DFT results

When a neutral oxygen monovacancy (next to 3 Co) in Co3Ni2O8 (space group C2/m) (26-atom host supercell) is calculated with PBEsol, the density of states N(E) averaged over approximately EF ± 0.4 eV is 0.698 states/eV per atom, the spin polarization near EF is 13.06 %, the total spin magnetic moment of the cell is 3.967 Bohr magnetons and the largest atomic spin magnetic moment is 1.213 Bohr magnetons.
We ran HSE06 on a neutral platinum self-interstitial in Mg3Y3PtCuAl (space group P3) (27-atom host supercell) and found that its density of states N(E) averaged over approximately EF ± 0.4 eV is 0.540 states/eV per atom.
We ran r2SCAN+SOC on Ta2WMo (space group F-43m) and found that its density of states N(E) averaged over approximately EF ± 0.4 eV is 0.729 states/eV per atom.
We ran HSE06 on Ti4CoSn (space group P4/mcc) and found that its density of states N(E) averaged over approximately EF ± 0.4 eV is 0.833 states/eV per atom.
When a neutral aluminum monovacancy (site 4 of 4) in CaMg3Al8 (space group P3m1) (36-atom host supercell) is calculated with rSCAN, the density of states N(E) averaged over approximately EF ± 0.4 eV is 0.420 states/eV per atom.
When PtNi3Ge4 (space group Pm) is calculated with LDA, the density of states N(E) averaged over approximately EF ± 0.4 eV is 0.338 states/eV per atom.
We ran r²SCAN on Ag substituting for Ir in Ti2IrAl3 (space group P63/mmc) (1 in 6) and found that its density of states N(E) averaged over approximately EF ± 0.4 eV is 0.556 states/eV per atom, its spin polarization near EF is 6.62 % and its largest atomic spin magnetic moment is 1.089 Bohr magnetons.
When a calcium-on-barium substitution (site 1 of 2) in 4H-barium ruthenate (on 1 of 8 sublattice sites) is calculated with r²SCAN, the density of states N(E) averaged over approximately EF ± 0.4 eV is 0.593 states/eV per atom.
We ran r²SCAN on a neutral copper antisite on the tellurium site in Sc6CuTe2 (space group P-62m) (27-atom host supercell) and found that its density of states N(E) averaged over approximately EF ± 0.4 eV is 1.146 states/eV per atom.
When a neutral gold monovacancy in Ba5RhAu2 (space group Pbam) (32-atom host supercell) is calculated with TM, the density of states N(E) averaged over approximately EF ± 0.4 eV is 0.740 states/eV per atom.
We ran HISS on Si substituting for Ga (site 1 of 3) in MnGa (space group R-3m) (1 in 13) and found that its density of states N(E) averaged over approximately EF ± 0.4 eV is 0.384 states/eV per atom, its spin polarization near EF is -36.49 % and its largest atomic spin magnetic moment is 3.817 Bohr magnetons.
When Hf6C3N2O (space group C2/m) is calculated with HSE06, the density of states N(E) averaged over approximately EF ± 0.4 eV is 0.187 states/eV per atom.